DFT-HSE06 gives oxygen vacancy (V_O) in the vicinity of the Si₄O₅N₂/Si(001) interface (distance to interface 2 = 4.8 Å, in a-Si₄O₅N₂, Si coordination number 2) (remark: one site in one model; the carrier is trapped on other atoms nearby; its rebonding leaves an atom further out short of a bond) a nearest Si–Si spacing across the vacancy for q = +1 of 5.08 angstrom and a maximum Hirshfeld spin moment on a single atom (Si), charge state +1 of 0.50 μB.
RPBE+D4 predicts that diffusion of the Ti vacancy in bulk C54 TiSi2 (remark: the same calculation in r2SCAN missed its lab check) has a migration energy of 3.98 eV.
LDA on rescaled PBEsol geometries predicts that cobalt as a solute on the (111) face of Cu (copper) (Fm3̄m) (Co_Cu substitution in the A-step edge row, unreconstructed (557) vicinal with 12.4 Å wide terraces, 1 Co per 7.6 Å of step) has a magnetic moment on the Co atom of 1.4 μB.
DFT-r2SCAN gives the 78 O atoms in amorphous In-Zn oxide (In:Zn = 1:5) (defect-free, quenched sample 4) (remark: not checked against measurements; a learned potential made the glass) an atom-to-atom spread (1σ) of the initial-state O 1s shift of 0.29 eV, a lowest O 1s core-electron binding energy (CEBE) shift from the site average in the initial-state picture of -0.63 eV and a ΔBE_max(O 1s) (initial-state approximation, referenced to the site average) of 0.67 eV.
ωB97M-V/C-PCM//B3LYP-D4 predicts that the hydrolysis of the Si–O bond of Si(CH₃)F₂-OSiH₃ (a low-k organosilicate cluster model) in aqueous solution (pure water, 3 explicit water molecules added, associative alternative to the lowest pathway identified) (remark: this method missed its lab check) has a ΔG‡(25 °C, largest rise from reactants or any earlier minimum) of 87.5 kJ/mol.
DD-r2SCAN gives the V_O-Ge_Al complex in α-aluminum(III) oxide (R3̄c) (total spin moment of 1 μB in the 0 charge state and 0 μB in the -1 charge state) a (0/-) thermodynamic transition level above the valence band edge of 7.27 eV and a (0/-) thermodynamic transition level below the conduction band edge of 2.87 eV.
DFT-HSE06 gives the Hᵢ-Zn_Al complex in wurtzite aluminium nitride (charge -1, spin 1/2, about Cs symmetry, nucleus: H with 3 Al at 1.96 to 2.05 Å and 3 N at 2.07 to 2.14 Å, part of the defect and with the most spin) (remark: this charge is never the stable one) an isotropic hyperfine constant a of the ¹H nucleus of 1130 MHz, a ¹H anisotropic hyperfine constant b (A∥ = a + 2b) of 1.24 MHz, a net spin within the atom's Voronoi cell of 0.540 electrons, an atomic s spin population ρ_s (PAW sphere) of 0.296 electrons and a l = 1 component of the spin population in the atom's PAW sphere of 0.002 electrons.
PBEsol ΔSCF on r2SCAN+rVV10 geometries predicts that an F atom (in F4W; bonded to W; accepting an H bond from O; one of 3 alike) of the adsorbed product of the step O-H* + O-WF5* → (O)2WF4* + HF (earlier: WF6 binds at O-H and loses F as HF) on a-InGaZnO₄ (6.9 OH/nm²) (adsorbed at an areal density of 0.86/nm²) (remark: its lab check passed, but had no case like this; one small patch, and a learned potential made the glass; the surface is metastable, as it has a lower form; the product may have lower forms) has a binding energy E_b of the fluorine 1s level with respect to the vacuum level of the surface without adsorbates (calibrated to one measured line) of 689.86 eV.
RPBE//r2SCAN+rVV10 predicts that initially bare Rh(111), after adsorbing 12.1 I per nm² (0.75 nm² cell) (remark: a rebuilt layer, which a real surface needn't reach; r2SCAN+rVV10 missed its lab check on level shifts; r2SCAN+rVV10's magnetism here may be an artefact) has a work function Φ of 5.72 eV and a work-function difference, modified minus unmodified surface of 0.73 eV.
DFT-r2SCAN predicts that CdTe (F-43m) (in shear on (110) along [001], other stresses relaxed) has a Cd-Te bond length (most elongated bond of this type) under a shear strain of 17.5% of 2.898 angstrom, a Cd-Te bond length (most elongated bond of this type) under a shear strain of 21% of 2.911 angstrom, a Cd-Te bond length (most elongated bond of this type) under a shear strain of 24.5% of 2.921 angstrom and a Cd-Te bond length (most elongated bond of this type) under a shear strain of 25.4% of 2.917 angstrom.
DD-PBE0 on HSE06 geometries predicts that the V_O-Nb_Zr complex in monoclinic zirconium(IV) oxide (charge 0, spin 1/2, on the O site with 4 Zr at a mean 2.21 Å, about C1 symmetry, nucleus: Zr with 6 O at 2.04 to 2.25 Å, 3.46 Å from the atom with the most spin) has a net spin within the atom's Voronoi cell of 0.005 electrons.
r2SCAN+rVV10 gives the reaction Si-H* + SiH2(NEt2)2 → Si-SiH2(NEt2)* + HNEt2 (ligand exchange on a hydrogen-ended surface) on H-terminated Si₀.₅Ge₀.₅(100)-(2×1) with one H per dimer atom (lateral cell area of 1.22 nm²) (remark: one random arrangement of the alloy) a change in the pre-reaction adsorption energy on including ZPE of 0.01 eV and a zero-point energy correction to the reaction energy from the separated reactants to the separated products of 0.07 eV.
LAK ΔSCF on r2SCAN geometries gives a Mo atom (bonded to 1 N at 2.14 Å, 8 Mo at 2.58 to 3.19 Å and 1 Si at 2.58 Å; bonded to the added N; in the electrode's outer plane) at N on O's site (1.5 Å outside the electrode's outer plane) in a stack of amorphous SiO2 between Mo(110) electrodes with 1.8 more O per nm² (remark: atoms' shifts narrowly missed their lab check; one small model of the interface; the stack has a lower, rebuilt form) a Mo 3d5/2 BE (vs. E_F, calibrated to one measured line) of 227.89 eV and a Mo 3d CLS vs. the average BE in the defect-free electrode interior of -0.23 eV.
DFT-r2SCAN predicts that an O atom (neighbours Ga at 2.07 Å (which has 5 O), In at 2.17 Å (6 O), In at 2.20 Å (6 O), In at 2.34 Å (4 O); 4.18 Å from the defect) at an O vacancy holding one H (charge 0; as H on metal; the missing O was bonded to 1 In and 2 Ga; nearest metals In at 2.1 Å, Ga at 2.1 Å, Ga at 2.2 Å, Ga at 3.1 Å and In at 3.4 Å) in amorphous In-Ga oxide (In:Ga = 1:1) (remark: not checked against measurements; a learned potential made the glass; this form is never the stable one in HSE06) has a ¹⁷O a_iso of -81.0 MHz, a principal ¹⁷O HFCC (smallest in magnitude) of -70.0 MHz, a principal ¹⁷O hyperfine coupling constant of intermediate magnitude of -70.0 MHz and a largest-magnitude principal value of the ¹⁷O hyperfine tensor of -103 MHz.
TASK predicts that an N vacancy with added H near the interface of Si3N4 on the polar faces of GaN (1.5 Å into the amorphous Si3N4 from interface 1, the Ga face, (0001), of GaN against Si3N4) (remark: one site in one model; the glass itself may hold the carrier; the passivant doesn't stay bonded at the defect; the defect moves or rebonds away from this site; the same calculation in HSE06 missed its lab check) has an E(+2/0) − E_V, with E_V of GaN of 0.99 eV.
harmonic transition-state theory on RPBE//rev-vdW-DF2 predicts that Ir(CH₂CCH₂)* → Ir* + CH₂CCH₂* (IrSi(011), b < a < c, Si-terminated, precovered with 16.5 Si nm⁻²) (lateral cell area: 1.57 nm²) (remark: the surface itself rearranges; the barrier may be too low, as DFT didn't follow the whole path) has a log10(k_f/s⁻¹) at 200 °C of 7.5, a log10(k_f/s⁻¹) at 300 °C of 8.7, a log10(k_f/s⁻¹) at 400 °C of 9.6 and a log10 of the backward rate constant in site⁻¹ s⁻¹ at 300 °C and unit coverages of -2.3.
DFT-r2SCAN gives an Pd atom occupying an Ru site in amorphous Ru₇₀Ta₃₀ (average over sites) (remark: a learned potential made the glass) a Bader charge of Pd of -0.64 e, a V_B(Pd) of 15.7 Å³, a magnetic moment on Pd of 0 μB and a distance from Pd to its nearest neighbor of 2.55 angstrom.
r2SCAN molecular dynamics gives one impact of a neutral 50 eV Ar atom on F-modified Si(100) (13.5 F nm⁻² added to the bare p(2×2) buckled-dimer reconstruction) (incident along the normal, on a line that passes 1.99 Å from F 0.9 Å above the top and 1.23 Å from F 0.2 Å below the top, slab at 0 K) (remark: not checked against measurements; one trajectory, not a mean) a kinetic energy of the SiF2 ejected from the front of 0.81 eV, an exit angle of the SiF2 ejected from the front (from the normal) of 2 degrees and a rotational and vibrational kinetic energy of the SiF2 ejected from the front (as it comes clear) of 0.50 eV.
DFT (LDA) predicts that tetragonal (P42/nmc) Hf0.5Zr0.5O2 with Y on 12.5% of the cation sites and F on 6.25% of the anion sites (stress-free, one quasi-random Hf14Zr14Y4O60F4 cell) (remark: the same calculation in r2SCAN+rVV10 missed its lab check) has a total energy difference with respect to the polar Pca2_1 polymorph of 17.9 meV per formula unit.
HSE06 ΔSCF gives an added Zn atom (bonded to 4 O at 1.92 to 2.11 Å; 2.1 Å into the amorphous Al2O3 from the interface) at Zn on Al's site (charge -1; 2.1 Å into the amorphous Al2O3 from the interface) in a stack of amorphous Al₂O₃ film on amorphous InGaZn₄O₇ (remark: atoms' shifts narrowly missed their lab check; one small model of the interface; includes this model's interface dipole) a Zn 2p binding energy shift relative to the average inside the defect-free amorphous InGaZn₄O₇ of -0.32 eV.
r2SCAN+rVV10 gives sulfur-substituted Zn₀.₆₇Mg₀.₃₃O in the layered hexagonal structure held planar, with 2.08% of anion sites occupied by S (no applied stress, one SQS realization with cell contents Zn₃₂Mg₁₆O₄₇S) a Bader charge of Zn (average) of 1.29 e, a Bader charge of Mg (average) of 1.74 e, a Bader charge of O (average) of -1.45 e and a Bader charge of S (average) of -1.11 e.
DFT-r2SCAN predicts that an O atom (bonded to 3 Zn; 3.97 Å from the defect) at interstitial H (charge -1; as a hydroxyl; nearest metals Zn at 2.6 Å, Zn at 2.7 Å, Zn at 2.9 Å, Ga at 3.0 Å and In at 3.2 Å) in amorphous indium gallium zinc oxide with an atomic ratio of In:Ga:Zn = 1:3:6 (remark: not checked against measurements; a learned potential made the glass; it may ionize in a larger cell; metals trap two of the electrons, and in HSE06 such forms are almost never as stable as charge +1; without the cell's charged background, about 0.2 eV higher per unit of positive charge; with the core hole its sign may differ) has an initial-state ΔBE(O 1s) vs. the O mean in the defect-free film of -0.64 eV and an initial-state O 1s core-level binding energy shift relative to the same atom in the defect-free structure of -0.04 eV.
r2SCAN ΔSCF on HSE06 geometries predicts that a Ga atom (bonded to 3 N at 1.89 to 1.90 Å; 2.1 Å from the defect's centre; 0.9 Å into the GaN from the interface at the Ga face (0001) of GaN) at an N vacancy with added H (charge +2; 1.4 Å into the GaN from the interface at the Ga face (0001) of GaN) in a stack of coherently strained Al₀.₂₅Ga₀.₇₅N on GaN(0001) (remark: atoms' shifts narrowly missed their lab check; one small model of the interface; the alloy is an ordered stand-in; the passivant doesn't stay bonded at the defect) has a Ga 2p core-level shift relative to the same atom in the defect-free structure of 1.32 eV.
DFT-r2SCAN gives F on O's site next to Si on Ge's site in α-quartz GeO2 (P3121) (charge +1, C1 symmetry, local vibrational mode: the highest of 9) (remark: its lab check passed, but had no case like this; may lie within the host's longitudinal optical band) a harmonic vibrational frequency of 1041 cm-1 and a harmonic frequency with the defect's ²⁸Si replaced by ³⁰Si of 1033 cm-1.
DFT-r2SCAN gives Bi_As at the As core of the vacancy-type Frank partial dislocation in GaAs (gallium monoarsenide) (F4̄3m) (b = 1/3⟨111⟩, line direction ⟨110⟩, stacking fault on (111), lowest-energy core structure found, one defect per 16.0 Å of dislocation line) a nearest-neighbor distance of Bi at the dislocation core, charge state 0 of 2.69 angstrom, a net atomic charge of Bi at the dislocation core from Löwdin population analysis, charge state 0 of 0.25 e, a core-centre distance of the minimum-energy site, charge 0 of 1.4 angstrom and a percentage excess in Voronoi volume, in the pristine core, at its preferred site in charge state 0 of 12.4 %.
DD-PBE0 on HSE06 geometries gives Cd on Sn's site in rutile SnO2 (P42/mnm) (charge 0, spin 1, about D2h symmetry, nucleus: Sn with 6 O at 2.04 to 2.07 Å, 2.04 Å from the atom with the most spin, mean of 2 alike) a net spin within the atom's Voronoi cell of -0.005 electrons.
DFT-r2SCAN gives an O atom (bonded to 3 In and 1 Zn; 3.44 Å from the defect) at an O vacancy with one H 3.4 Å away (charge -1; as H on metal; the missing O was bonded to 3 In and 1 Zn; the metals nearest to the vacant site are In at 1.7 Å, Zn at 2.0 Å, Zn at 2.2 Å, Zn at 2.7 Å and Zn at 3.0 Å) in amorphous indium-zinc oxide (1:3 In:Zn) (remark: such values missed their lab check; a learned potential made the glass; it may ionize in a larger cell; metals trap two of the electrons, and in HSE06 such forms are almost never as stable as charge +1) a ¹⁷O C_Q of -1.86 MHz and a quadrupolar asymmetry parameter η_Q of 0.28.
r2SCAN+rVV10//rev-vdW-DF2 predicts that the elementary step N₂O* → N₂* + O* on Cl-covered Ir(111) with 7.8 preadsorbed Cl atoms per nm² (lateral cell area: 1.03 nm²) (remark: the same calculation in rev-vdW-DF2 missed its lab check on clean surfaces' barriers; the layer rearranges into a higher form than its reference, and a lower one may exist; the search may have missed a lower arrangement of the layer) has an activation energy from the adsorbed reactant of 0.44 eV, an E_a,rev (from separately adsorbed products) of 2.20 eV and a transition-state energy referenced to the vapour-phase reactant of 0.22 eV.
DFT-r2SCAN gives C_Al defect near the interface between amorphous Al₂O₃ and the amorphous InGaZnO₄ beneath it (distance to interface 2 = 0.1 Å, in a-Al₂O₃, O coordination number 4) (remark: one site in one model; shallow levels aren't counted; includes a wider rearrangement of the stack) a stable charge q between the valence and conduction band edges of a-InGaZnO₄ of 1 e.
r2SCAN with semicore states predicts that an O atom (bonded to 2 Ga and 1 Zn at 1.82 to 1.97 Å) in amorphous Ga-Zn oxide (Ga:Zn = 2:1) (defect-free, quenched sample 5) (remark: such values missed their lab check; a learned potential made the glass) has a ¹⁷O C_Q of 3.80 MHz.
HSE06 ΔSCF on r2SCAN geometries gives a Zn atom (neighbours O at 1.91, 2.00 and 2.12 Å; H at 1.58 Å; nearest metal Zn at 2.92 Å; 1.58 Å from the defect) at an O vacancy with one H 2.2 Å away (charge -1; as H on metal; the missing O was bonded to 1 Ga and 3 Zn; the metals nearest to the vacant site are Zn at 1.5 Å, Zn at 1.9 Å, Zn at 2.1 Å, Ga at 2.3 Å and Ga at 3.4 Å) in amorphous gallium-zinc oxide (1:1 Ga:Zn) (remark: not checked against measurements; a learned potential made the glass; the structure isn't a minimum in HSE06; metals trap two of the electrons; without the cell's charged background, about 0.2 eV higher per unit of positive charge) a Zn 2p core-level binding energy shift relative to the Zn average in the defect-free film of -0.21 eV.
r2SCAN ΔSCF gives a Ga atom (with a share of the trapped electrons; neighbours O at 1.94, 2.01 and 2.07 Å; nearest metal Zn at 2.46 Å; 1.85 Å from the defect) at an O vacancy holding one H (charge -1; as H on metal; the missing O was bonded to 1 In, 1 Ga and 1 Zn; nearest metals Zn at 1.7 Å, Ga at 1.9 Å, In at 2.6 Å, Ga at 3.0 Å and Ga at 3.4 Å) in amorphous indium gallium zinc oxide with an atomic ratio of In:Ga:Zn = 1:2:1 (remark: not checked against measurements; a learned potential made the glass; it may ionize in a larger cell; metals trap two of the electrons, and in HSE06 such forms are almost never as stable as charge +1; without the cell's charged background, about 0.2 eV higher per unit of positive charge) a Ga 2p core-level binding energy shift relative to the Ga average in the defect-free film of -0.69 eV.